| crystal | case | method | remark | electron affinity [eV] |
|---|---|---|---|---|
| bismuth(III) chloride | two-dimensional crystal, in-plane uniaxial ε = +1.6%, ⊥ shortest lattice translation | DFT (LDA) | - | 4.53 |
| SnBr2 | sheet | DFT-HSE06 | - | 3.96 |
| stannous selenide | two-dimensional crystal | DFT (LDA) | - | 3.74 |
| ScSbTe2Se | sheet | DFT-r2SCAN | doubtful | 4.67 |
| InSbTe3 | sheet | DFT-PBE | doubtful | 4.54 |
| HfSn3S8 | sheet | DFT-r2SCAN | - | 5.77 |
| gallium monosulfide | two-dimensional crystal, in-plane εxx = εyy = +1.5% | DFT-PBEsol | - | 4.01 |
| MoSSe | two-dimensional crystal, in-plane εxx = εyy = -2% | PBE0@PBE | doubtful | 2.88 |